DFT results

| formula | symmetry | system | functional | cell volume per atom [Å3/atom] |
|---|---|---|---|---|
| Co3NiSi8 | Cmmm | +2% biaxial strain in the (010) plane | GFN1-xTB (tight binding) | 14.1 |